the study of doping limits (r²SCAN+rVV10, against HSE06's band edges) run on CF [P-3m1] finished: VBM-referenced Fermi energy at the hole-doping limit = -1.19 eV, n-type doping limit below the conduction band minimum = 0.59 eV
the study of doping limits (r²SCAN, against HSE06's band edges) run on cubic Ge20Si3 [Pm-3n] finished: VBM-referenced Fermi energy at the hole-doping limit = -0.56 eV, n-type doping limit below the conduction band minimum = -0.34 eV, larger of the n-type and p-type doping limits = -0.34 eV
the study of doping limits (r²SCAN, against HSE06's band edges) run on layered hexagonal MgMoN2 finished: VBM-referenced Fermi energy at the hole-doping limit = -1.24 eV, n-type doping limit below the conduction band minimum = 0.13 eV
the study of doping limits (r²SCAN+rVV10, against HSE06's band edges) run on trigonal gallium telluride (GaTe) [P-3m1] finished: VBM-referenced Fermi energy at the hole-doping limit = -1.55 eV, n-type doping limit below the conduction band minimum = -0.09 eV
the study of doping limits (r²SCAN, against HSE06's band edges) run on stibiocolumbite (NbO4Sb) finished: VBM-referenced Fermi energy at the hole-doping limit = 1.12 eV, n-type doping limit below the conduction band minimum = 0.95 eV
the study of doping limits (r²SCAN, against HSE06's band edges) run on tetragonal Hg2Se4Si [I-4] finished: VBM-referenced Fermi energy at the hole-doping limit = 0.43 eV, n-type doping limit below the conduction band minimum = -0.01 eV, larger of the n-type and p-type doping limits = 0.43 eV
the study of doping limits (r²SCAN, against HSE06's band edges) run on orthorhombic Cu2O3Si [Immm] finished: VBM-referenced Fermi energy at the hole-doping limit = -0.50 eV, n-type doping limit below the conduction band minimum = 1.09 eV
the study of doping limits (r²SCAN, against HSE06's band edges) run on pre-perovskite O3PbTi finished: VBM-referenced Fermi energy at the hole-doping limit = 0.88 eV, n-type doping limit below the conduction band minimum = 0.34 eV
the study of doping limits (r²SCAN, against HSE06's band edges) run on ZnO2 [Pa-3] finished: VBM-referenced Fermi energy at the hole-doping limit = -0.65 eV
the study of doping limits (r²SCAN+rVV10, against HSE06's band edges) run on hexagonal Ge2N4W [P6_3/mmc] finished: VBM-referenced Fermi energy at the hole-doping limit = -1.35 eV
the study of doping limits (r²SCAN+rVV10, against HSE06's band edges) run on monoclinic As2Se3 finished: VBM-referenced Fermi energy at the hole-doping limit = -0.08 eV, n-type doping limit below the conduction band minimum = 0.23 eV, doping limit (lesser of n-type and p-type) = -0.08 eV
the study of doping limits (r²SCAN, against HSE06's band edges) run on LiAgZnGeO4 [Pc] finished: VBM-referenced Fermi energy at the hole-doping limit = 0.91 eV, n-type doping limit below the conduction band minimum = 0.75 eV, doping limit (lesser of n-type and p-type) = 0.75 eV
the study of doping limits (r²SCAN, against HSE06's band edges) run on tetragonal magnesium zinc beryllium telluride (Mg2ZnBeTe4) [I-4] finished: VBM-referenced Fermi energy at the hole-doping limit = -0.17 eV, n-type doping limit below the conduction band minimum = 0.85 eV
the study of doping limits (r²SCAN+rVV10, against HSE06's band edges) run on cubic mercury rhodium selenide (HgRh2Se4) [Fd-3m] finished: VBM-referenced Fermi energy at the hole-doping limit = -0.09 eV, n-type doping limit below the conduction band minimum = -0.10 eV
the study of doping limits (r²SCAN, against HSE06's band edges) run on zinc-blende GeC [F-43m] finished: VBM-referenced Fermi energy at the hole-doping limit = -0.38 eV, n-type doping limit below the conduction band minimum = -1.06 eV, larger of the n-type and p-type doping limits = -0.38 eV
the study of doping limits (r²SCAN, against HSE06's band edges) run on monoclinic lutetium indium nitride (Lu3InN4) [P2/c] finished: VBM-referenced Fermi energy at the hole-doping limit = 0.19 eV, n-type doping limit below the conduction band minimum = 0.00 eV, larger of the n-type and p-type doping limits = 0.19 eV
the study of doping limits (r²SCAN+rVV10, against HSE06's band edges) run on monoclinic aluminum telluride (Al2Te3) [Cc] finished: VBM-referenced Fermi energy at the hole-doping limit = -0.17 eV, n-type doping limit below the conduction band minimum = 0.26 eV, doping limit (lesser of n-type and p-type) = -0.17 eV
the study of doping limits (r²SCAN+rVV10, against HSE06's band edges) run on rhombohedral aluminum antimonide (Al14Sb17) [R3m] finished: VBM-referenced Fermi energy at the hole-doping limit = 0.23 eV, n-type doping limit below the conduction band minimum = -0.05 eV, doping limit (lesser of n-type and p-type) = -0.05 eV
the study of doping limits (r²SCAN+rVV10, against HSE06's band edges) run on tetragonal zirconium nickel tin antimonide (Zr7Ni8Sn4Sb4) [I-4m2] finished: VBM-referenced Fermi energy at the hole-doping limit = 0.88 eV, n-type doping limit below the conduction band minimum = -0.57 eV
the study of doping limits (r²SCAN, against HSE06's band edges) run on orthorhombic strontium niobium selenide (SrNb2Se4) [P2_12_12_1] finished: VBM-referenced Fermi energy at the hole-doping limit = -1.36 eV, n-type doping limit below the conduction band minimum = 1.13 eV
the study of doping limits (r²SCAN+rVV10, against HSE06's band edges) run on orthorhombic potassium palladium phosphide (K2PdP2) [Cmcm] finished: VBM-referenced Fermi energy at the hole-doping limit = -0.68 eV, n-type doping limit below the conduction band minimum = -0.31 eV
the study of doping limits (r²SCAN, against HSE06's band edges) run on PdPt3As5P3 [R3] finished: VBM-referenced Fermi energy at the hole-doping limit = -0.76 eV
the study of doping limits (r²SCAN, against HSE06's band edges) run on tetragonal lithium magnesium indium sulfide (LiMg14InS16) [I4/mmm] finished: VBM-referenced Fermi energy at the hole-doping limit = 1.12 eV, n-type doping limit below the conduction band minimum = 1.05 eV, doping limit (lesser of n-type and p-type) = 1.05 eV
the study of doping limits (r²SCAN+rVV10, against HSE06's band edges) run on tetragonal ordered Ge0.2Si0.8 [P4_12_12] finished: VBM-referenced Fermi energy at the hole-doping limit = -0.54 eV, n-type doping limit below the conduction band minimum = -0.83 eV, larger of the n-type and p-type doping limits = -0.54 eV